First-principles data

Q: What does r2SCAN+U+rVV10 give for HgMnI2 (R-3m)?
A: The energy separation to the next valence band of the same spin is 0.01 eV.

Task: estimate the r2SCAN+rVV10 result for Mg3Ga2Br8 (C2/m, #12).
Answer: electron density-of-states effective mass 0.67 m_0, effective density of states at the conduction band edge at 300 K 1.4e+19 per cm³, gap to the next-higher conduction band 0.35 eV, hole mass 1.1 m_0, effective hole mass for density of states calculations 1.8 m_0 and valence-band effective DOS at 300 K 6.3e+19 per cm³

Q: What does r2SCAN+rVV10 give for barium iodide (BaI2) (P-62m, #189)?
A: The pressure coefficient of the band gap dE_g/dP is -92.9 meV/GPa, the computed volume deformation potential of the band gap a_V is 2.42 eV, the computed dE_g^dir/d ln V is 2.42 eV and the bulk modulus (K) is 26.1 GPa.

Q: What does r2SCAN shifted to the HSE06 gap give for Na3Y3MnS8 (R-3m, #166)?
A: The n_⊥c (λ = 589 nm) is 2.61 and the RI at 589 nm (along c) is 2.40.